DFT results

Q: What does r2SCAN+rVV10 give for tetragonal BaHI (space group P4/nmm)?
A: The hole eff. mass (ab plane) is 1.1 m₀ and the m<sub>h</sub>* (∥ c) is 0.55 m₀.

Task: estimate the r2SCAN+rVV10 result for tetragonal Ca<sub>2</sub>La<sub>4</sub>Sb<sub>3</sub>O<sub>2</sub> (space group I4/mmm).
Answer: absorptive part of the interband relative permittivity at 0.5 eV 17, absorptive part of the interband relative permittivity at 0.75 eV 22, absorptive part of the interband relative permittivity at 1 eV 5.6, absorptive part of the interband relative permittivity at 1.25 eV 7.3, absorptive part of the interband relative permittivity at 1.5 eV 7.4 and absorptive part of the interband relative permittivity at 2 eV 3.5

Q: What does r2SCAN+rVV10 give for CaPtH2F8 (space group C2/m)?
A: The energy spacing of the two uppermost valence bands is 0.19 eV.

Q: What does r2SCAN give for tetragonal Y<sub>2</sub>MgGa intermetallic (space group P4/mmm)?
A: The Y 4d projected DOS at the Fermi level (states/eV per Y atom) is 0.75, the Ga 4s projected DOS at the Fermi level (states/eV per Ga atom) is 0.012 and the Ga 4p projected DOS at the Fermi level (states/eV per Ga atom) is 0.21.

Task: estimate the r2SCAN with spin–orbit coupling result for tetragonal Mn<sub>2</sub>Pt<sub>9</sub>Cu intermetallic (space group P4/mmm).
Answer: MAE/V -1.84 MJ/m³ and E<sub>MAE</sub> -1.0 meV per magnetic atom

Q: What does r2SCAN+rVV10 give for La2PdSe3 (space group Pnma)?
A: The centre of gravity of the occupied Se 4p states with respect to the top of the valence band is -3.34 eV.

Q: What does r2SCAN give for hexagonal YAu<sub>4</sub>Zn<sub>6</sub> intermetallic (space group P-6m2)?
A: The V/N is 17.5 Å³/atom.

Q: What does r2SCAN give for Cs3KMo2S8 (space group P-3m1)?
A: The r2SCAN gap without SOC is 2.00 eV.